Computed values

compound, space group, measured, method, result
full-Heusler Sr2AuBi, -, -, PET-OMAD-S (machine-learned potential), arithmetic mean of the Voigt and Reuss shear moduli 21.77 GPa; modulus of elasticity (Hill average) 55.03 GPa; elastic stiffness c11 78.85 GPa; elastic stiffness c12 18.83 GPa; elastic stiffness c44 17.53 GPa; VRH Poisson's ratio 0.264
Bi1 K2 La1 Se4, P2/m, -, PBEsol, arithmetic mean of the Voigt and Reuss shear moduli 20.06 GPa; modulus of elasticity (Hill average) 50.49 GPa; ω_max(Γ) of the simulation cell 167.1 cm^-1; VRH Poisson's ratio 0.259; longitudinal wave velocity of the polycrystalline aggregate 3.496 km/s; isotropic aggregate VS 1.995 km/s
Al2 Ga1 P3, C2221, -, PET-OMAD-S (machine-learned potential), arithmetic mean of the Voigt and Reuss shear moduli 43.39 GPa; modulus of elasticity (Hill average) 110.5 GPa; VRH Poisson's ratio 0.273; estimated Vickers hardness (empirical correlation) 6.552 GPa; longitudinal wave velocity of the polycrystalline aggregate 6.873 km/s; isotropic aggregate VS 3.838 km/s
C1 Cu3, R-3c, -, MACE-MPA-0 (machine-learned potential), arithmetic mean of the Voigt and Reuss shear moduli 30.48 GPa; modulus of elasticity (Hill average) 81.45 GPa; elastic stiffness c11 112.5 GPa; elastic stiffness c12 58.14 GPa; elastic stiffness c13 70.63 GPa; elastic stiffness c33 126.7 GPa
Na1 Rh1 Te2, R-3m, -, PBEsol, arithmetic mean of the Voigt and Reuss shear moduli 21.40 GPa; modulus of elasticity (Hill average) 55.33 GPa; elastic stiffness c11 105.5 GPa; elastic stiffness c12 36.45 GPa; elastic stiffness c13 27.12 GPa
As1 Ga1 Ge1 Te1, P3m1, -, rev-vdW-DF2, arithmetic mean of the Voigt and Reuss shear moduli 20.67 GPa; modulus of elasticity (Hill average) 51.17 GPa; elastic stiffness c11 90.89 GPa; elastic stiffness c12 24.07 GPa; elastic stiffness c13 23.26 GPa; elastic stiffness c33 26.60 GPa
ordered HgSn0.5Si0.5As2, I-4, -, PBEsol, arithmetic mean of the Voigt and Reuss shear moduli 26.87 GPa; modulus of elasticity (Hill average) 70.20 GPa; elastic stiffness c11 85.28 GPa; elastic stiffness c12 47.82 GPa; elastic stiffness c13 49.47 GPa; elastic stiffness c33 80.06 GPa
Cd1 F1 I2 Tl1, P21/m, -, rVV10, arithmetic mean of the Voigt and Reuss shear moduli 6.10 GPa; modulus of elasticity (Hill average) 16.40 GPa; VRH Poisson's ratio 0.344
Al1 In1 O3, R3m, -, PBEsol, arithmetic mean of the Voigt and Reuss shear moduli 88.61 GPa; modulus of elasticity (Hill average) 231.2 GPa; elastic stiffness c11 303.2 GPa; elastic stiffness c12 156.5 GPa; elastic stiffness c13 132.1 GPa
ordered In0.2Ga0.8P0.4As0.6, R3m, -, GFN1-xTB (tight binding), arithmetic mean of the Voigt and Reuss shear moduli 30.82 GPa; modulus of elasticity (Hill average) 79.67 GPa; elastic stiffness c11 109.5 GPa; elastic stiffness c12 43.18 GPa; elastic stiffness c13 37.20 GPa; elastic stiffness c33 122.8 GPa
O9 Sn1 Sr3 Ti2, P-3m1, -, MACE-MPA-0 (machine-learned potential), arithmetic mean of the Voigt and Reuss shear moduli 95.80 GPa; modulus of elasticity (Hill average) 239.9 GPa; elastic stiffness c11 288.6 GPa; elastic stiffness c12 98.64 GPa; elastic stiffness c13 98.38 GPa; elastic stiffness c33 282.6 GPa
P1 Ru1 V1, F-43m, -, PBEsol, arithmetic mean of the Voigt and Reuss shear moduli 66.33 GPa; modulus of elasticity (Hill average) 180.8 GPa; elastic stiffness c11 280.7 GPa; elastic stiffness c12 189.6 GPa; elastic stiffness c44 85.32 GPa; VRH Poisson's ratio 0.363
I3 Li6 N1, P-3m1, -, MACE-MPA-0 (machine-learned potential), arithmetic mean of the Voigt and Reuss shear moduli 17.16 GPa; modulus of elasticity (Hill average) 42.49 GPa; elastic stiffness c11 46.83 GPa; elastic stiffness c12 20.36 GPa; elastic stiffness c13 12.34 GPa; elastic stiffness c33 59.52 GPa
ordered Cd0.75Zn0.25Se0.25Te0.75, Pmm2, -, Stillinger-Weber (force field), arithmetic mean of the Voigt and Reuss shear moduli 22.14 GPa; modulus of elasticity (Hill average) 57.49 GPa; VRH Poisson's ratio 0.298; longitudinal wave velocity of the polycrystalline aggregate 3.641 km/s; isotropic aggregate VS 1.952 km/s; ΘD (elastic) 206.9 K
WN, Pm-3m, WN (phase not stated): Young's modulus = 390 GPa (single crystal), PET-OMAD-S (machine-learned potential), arithmetic mean of the Voigt and Reuss shear moduli 203.3 GPa; modulus of elasticity (Hill average) 511.8 GPa; elastic stiffness c11 781.1 GPa; elastic stiffness c12 139.7 GPa; elastic stiffness c44 148.6 GPa; VRH Poisson's ratio 0.259
Ta3W6NbNi2, Immm, -, PET-OMat-S (machine-learned potential), arithmetic mean of the Voigt and Reuss shear moduli 76.08 GPa; modulus of elasticity (Hill average) 205.9 GPa; VRH Poisson's ratio 0.353; longitudinal wave velocity of the polycrystalline aggregate 4.575 km/s; isotropic aggregate VS 2.181 km/s; ΘD (elastic) 289.5 K